DFT results

rev-vdW-DF2 gives an ordered monolayer of the carboxylic acid C9H18O2 (R-COOH → RCOO* + ½ H2, R = octyl) on bare CoSi2(111), ending in a Si-Co-Si trilayer (2-molecule cell, 4.1 molecules/nm²) (remark: not checked against measurements) a monolayer formation energy per molecule from the uncoated substrate and the vapor (negative values favorable) of -1.85 eV, a SAM formation energy per area vs the unfunctionalized surface and gas-phase precursor (favorable when negative) of -7.6 eV/nm² and a bare-substrate work function of 5.32 eV.

r2SCAN+rVV10//rev-vdW-DF2 predicts that the elementary step SiH₂I₂* → SiH₂I* + I* on the I-precovered (5.9 per nm²) Si-terminated Mo₃Si(110) surface (cell cross-section 1.35 nm^2) (remark: the same calculation in rev-vdW-DF2 missed its lab check on clean surfaces' barriers; only an estimate, as no saddle converged; it binds differently on the clean surface) has a transition-state energy relative to that on the clean surface, both referenced to the gas phase of 3.33 eV.